Simulation summary

[DD-r2SCAN] monoclinic hafnium(IV) oxide, point defect Ta_i, spin magnetic moments of 0 and 1 μB in charge states +3 and +2, respectively (remark: the spin is unsure; a lower electronic state was found; such values missed their lab check): Franck–Condon relaxation energy in charge state +3 after a vertical transition from charge state +2 = 0.97 eV, Huang–Rhys factor S for relaxation in charge state +3 from the geometry of charge state +2 = 28, effective harmonic phonon energy of the q = +3 potential energy curve in the +3/+2 configuration coordinate diagram = 28 meV, Franck–Condon relaxation energy in charge state +2 after a vertical transition from charge state +3 = 1.02 eV, Huang–Rhys factor S for relaxation in charge state +2 from the geometry of charge state +3 = 29, effective harmonic phonon energy of the q = +2 potential energy curve in the +3/+2 configuration coordinate diagram = 29 meV